DFT results

Formula	Case	Theory	Remark	Shortest Ru(adsorbate)-O(surface) bond length [Å]
(benzene)(1,3-cyclohexadiene)ruthenium adsorbed on bare RuO2(110)	coverage 0.85 per nm², intact	vdW-DF2	partly dissociated, with a bond stretched by over 18%; at best metastable, as a reacted form is lower in r2SCAN+rVV10	1.95